formula & case & functional & remark & segregation energy ΔE$_{seg}$ from a bulk Cu substitutional site (negative if bound) [eV] \\
\hline
Ta segregated at the Σ5 (210)[001] symmetric tilt grain boundary in fcc Cu & substituting for Cu 1.7 Å from the boundary plane, one solute atom per 0.86 nm² & DFT-r2SCAN & this method missed its lab check & -0.55 \\